1. cubic ScPdAs in F-43m, cubic: LDA elastic stiffness coefficient c44 64.11 GPa, ν_H 0.340, v_L (polycrystal) 5.252 km s⁻¹, polycrystalline transverse sound velocity 2.587 km s⁻¹, elastic Debye temperature θ_D 330.0 K
2. K2SeCl4 in I4/mmm: SevenNet-l3i5 (machine-learned potential) elastic stiffness coefficient c44 3.86 GPa, ν_H 0.281, v_L (polycrystal) 2.812 km s⁻¹, polycrystalline transverse sound velocity 1.552 km s⁻¹, elastic Debye temperature θ_D 162.6 K
3. cubic BaMg in Pm-3m, cubic: r2SCAN elastic stiffness coefficient c44 18.11 GPa, ν_H 0.213, v_L (polycrystal) 3.185 km s⁻¹, polycrystalline transverse sound velocity 1.924 km s⁻¹, elastic Debye temperature θ_D 182.5 K
4. SnMo3S5Te3 in P3m1: HSE06+D3(BJ) elastic stiffness coefficient c44 19.62 GPa, ν_H 0.217
5. CdHg4Zn3Se8 in R3m: Stillinger-Weber (force field) elastic stiffness coefficient c44 18.78 GPa, ν_H 0.323, v_L (polycrystal) 3.561 km s⁻¹, polycrystalline transverse sound velocity 1.822 km s⁻¹, elastic Debye temperature θ_D 205.4 K
6. hexagonal Ni6GeSi2 in P-6, hexagonal: SevenNet-l3i5 (machine-learned potential) (remark: doubtful: it relaxed to a cell whose proportions differ from the given one's by over 8%) elastic stiffness coefficient c44 75.71 GPa, ν_H 0.386, v_L (polycrystal) 5.377 km s⁻¹, polycrystalline transverse sound velocity 2.319 km s⁻¹, elastic Debye temperature θ_D 345.5 K
7. tetragonal SrMgSF2 in P4mm, tetragonal: PET-MAD-S 1.6 (machine-learned potential) elastic stiffness coefficient c44 28.21 GPa, ν_H 0.292, v_L (polycrystal) 5.412 km s⁻¹, polycrystalline transverse sound velocity 2.933 km s⁻¹, elastic Debye temperature θ_D 377.1 K
8. rhombohedral BaIr2Pd in R3m, rhombohedral: MACE-MPA-0 (machine-learned potential) elastic stiffness coefficient c44 13.59 GPa, ν_H 0.327
9. chalcopyrite CuBS2: PET-OMAD-S (machine-learned potential) elastic stiffness coefficient c44 79.34 GPa, ν_H 0.278, v_L (polycrystal) 7.027 km s⁻¹, polycrystalline transverse sound velocity 3.898 km s⁻¹, elastic Debye temperature θ_D 539.6 K
10. trigonal ordered Ta0.5Nb0.5Mo2 in P-3m1, trigonal: PET-OMat-S (machine-learned potential) elastic stiffness coefficient c44 99.32 GPa, ν_H 0.335, v_L (polycrystal) 5.564 km s⁻¹, polycrystalline transverse sound velocity 2.769 km s⁻¹, elastic Debye temperature θ_D 363.2 K
11. Cd2HgZnTe4 in P3m1: Stillinger-Weber (force field) elastic stiffness coefficient c44 15.73 GPa, ν_H 0.321, v_L (polycrystal) 3.312 km s⁻¹, polycrystalline transverse sound velocity 1.702 km s⁻¹, elastic Debye temperature θ_D 178.1 K
12. hexagonal La2Se2HF in P-6m2, hexagonal: SevenNet-l3i5 (machine-learned potential) elastic stiffness coefficient c44 36.87 GPa, ν_H 0.276, v_L (polycrystal) 4.539 km s⁻¹, polycrystalline transverse sound velocity 2.526 km s⁻¹, elastic Debye temperature θ_D 305.3 K
13. hexagonal BaBi in P-62m, hexagonal: PBEsol elastic stiffness coefficient c44 18.64 GPa, ν_H 0.301, v_L (polycrystal) 2.647 km s⁻¹, polycrystalline transverse sound velocity 1.412 km s⁻¹, elastic Debye temperature θ_D 133.1 K
14. tetragonal MnTlAl2 in I4/mmm, tetragonal: PET-OMat-S (machine-learned potential) (remark: not the ground state) elastic stiffness coefficient c44 11.73 GPa, ν_H 0.181, v_L (polycrystal) 2.634 km s⁻¹, polycrystalline transverse sound velocity 1.644 km s⁻¹, elastic Debye temperature θ_D 208.9 K
15. tetragonal Zr4MoPd in P4/mmm, tetragonal: MACE-MPA-0 (machine-learned potential) elastic stiffness coefficient c44 39.81 GPa, ν_H 0.372, v_L (polycrystal) 4.733 km s⁻¹, polycrystalline transverse sound velocity 2.136 km s⁻¹, elastic Debye temperature θ_D 263.5 K
16. MoNiSn in P63/mmc: PET-OMat-S (machine-learned potential) elastic stiffness coefficient c44 53.96 GPa, ν_H 0.352, v_L (polycrystal) 4.906 km s⁻¹, polycrystalline transverse sound velocity 2.343 km s⁻¹, elastic Debye temperature θ_D 313.7 K
17. tetragonal ordered Na1.5Li0.5Te in P-4m2, tetragonal: SevenNet-l3i5+D3(BJ) (machine-learned potential) elastic stiffness coefficient c44 8.61 GPa, ν_H 0.293, v_L (polycrystal) 3.074 km s⁻¹, polycrystalline transverse sound velocity 1.664 km s⁻¹, elastic Debye temperature θ_D 180.8 K
18. WRuAl in P3112: SevenNet-l3i5 (machine-learned potential) (remark: doubtful: the cell is unstable against strain in DFT) elastic stiffness coefficient c44 21.53 GPa, ν_H 0.417, v_L (polycrystal) 4.725 km s⁻¹, polycrystalline transverse sound velocity 1.781 km s⁻¹, elastic Debye temperature θ_D 244.4 K
19. TiNb2Al2 in P4/mbm: MACE-MPA-0 (machine-learned potential) elastic stiffness coefficient c44 117.8 GPa, ν_H 0.304, v_L (polycrystal) 7.249 km s⁻¹, polycrystalline transverse sound velocity 3.848 km s⁻¹, elastic Debye temperature θ_D 497.0 K
20. tetragonal V5MoSi2 in P-4m2, tetragonal: PET-MAD-S 1.6 (machine-learned potential) elastic stiffness coefficient c44 103.3 GPa, ν_H 0.276, v_L (polycrystal) 7.296 km s⁻¹, polycrystalline transverse sound velocity 4.056 km s⁻¹, elastic Debye temperature θ_D 570.4 K
21. tetragonal GaB2As2Sb in I-4m2, tetragonal: PET-OMAD-S (machine-learned potential) elastic stiffness coefficient c44 73.03 GPa, ν_H 0.237, calculated Vickers hardness (empirical relation) 9.032 GPa, v_L (polycrystal) 5.553 km s⁻¹, polycrystalline transverse sound velocity 3.258 km s⁻¹, elastic Debye temperature θ_D 411.6 K
22. tetragonal Cs2PbCl2Br2 in I4/mmm, tetragonal: SevenNet-0 (machine-learned potential) elastic stiffness coefficient c44 0.80 GPa, ν_H 0.387, v_L (polycrystal) 2.167 km s⁻¹, polycrystalline transverse sound velocity 0.929 km s⁻¹, elastic Debye temperature θ_D 89.31 K
23. ScHfNi in P4/nmm: PET-OMat-S (machine-learned potential) elastic stiffness coefficient c44 26.60 GPa, ν_H 0.336, v_L (polycrystal) 4.205 km s⁻¹, polycrystalline transverse sound velocity 2.088 km s⁻¹, elastic Debye temperature θ_D 257.4 K
24. tetragonal Hf2TiNbGe2 in P-4m2, tetragonal: PET-OMat-S (machine-learned potential) elastic stiffness coefficient c44 78.20 GPa, ν_H 0.314
25. rhombohedral In3Al2AsSb4 in R3m, rhombohedral: PBEsol elastic stiffness coefficient c44 21.36 GPa, ν_H 0.288, calculated Vickers hardness (empirical relation) 3.639 GPa, v_L (polycrystal) 3.970 km s⁻¹, polycrystalline transverse sound velocity 2.166 km s⁻¹, elastic Debye temperature θ_D 228.8 K
26. trigonal Cs2ZrCl6 in P-3m1, trigonal: PET-OMAD-S (machine-learned potential) elastic stiffness coefficient c44 4.38 GPa, ν_H 0.278, v_L (polycrystal) 2.526 km s⁻¹, polycrystalline transverse sound velocity 1.402 km s⁻¹, elastic Debye temperature θ_D 149.5 K
27. tetragonal Ba10LaMg in I4/mmm, tetragonal: MACE-MPA-0 (machine-learned potential) (remark: doubtful: it relaxed to a cell whose proportions differ from the given one's by over 8%) elastic stiffness coefficient c44 8.76 GPa, ν_H 0.300, v_L (polycrystal) 2.283 km s⁻¹, polycrystalline transverse sound velocity 1.220 km s⁻¹, elastic Debye temperature θ_D 105.9 K
28. Cd3HgZn2Se6 in P3m1: PET-OMat-S (machine-learned potential) elastic stiffness coefficient c44 16.32 GPa, ν_H 0.329, v_L (polycrystal) 3.530 km s⁻¹, polycrystalline transverse sound velocity 1.783 km s⁻¹, elastic Debye temperature θ_D 196.2 K
29. tetragonal Tl2PBi in I-42d, tetragonal: MACE-MPA-0 (machine-learned potential) elastic stiffness coefficient c44 9.50 GPa, ν_H 0.394, v_L (polycrystal) 2.415 km s⁻¹, polycrystalline transverse sound velocity 1.010 km s⁻¹, elastic Debye temperature θ_D 104.8 K
30. hexagonal Hf4AlPC2 in P-6m2, hexagonal: PET-MAD-S 1.6 (machine-learned potential) elastic stiffness coefficient c44 136.7 GPa, ν_H 0.185, v_L (polycrystal) 5.444 km s⁻¹, polycrystalline transverse sound velocity 3.385 km s⁻¹, elastic Debye temperature θ_D 443.7 K
31. rhombohedral ZrNiSi4 in R-3m, rhombohedral: PET-OMat-S (machine-learned potential) elastic stiffness coefficient c44 75.46 GPa, ν_H 0.279, v_L (polycrystal) 6.703 km s⁻¹, polycrystalline transverse sound velocity 3.713 km s⁻¹, elastic Debye temperature θ_D 489.9 K
32. SrAg2Se2 in I4/mmm: PET-OMAD-S+D3(BJ) (machine-learned potential) elastic stiffness coefficient c44 20.60 GPa, ν_H 0.303, v_L (polycrystal) 3.637 km s⁻¹, polycrystalline transverse sound velocity 1.933 km s⁻¹, elastic Debye temperature θ_D 231.5 K